DFT results

Cs$_{2}$CdSiO$_{4}$ (Pca2$_{1}$)
functional: r²SCAN+rVV10
bulk modulus: 63 GPa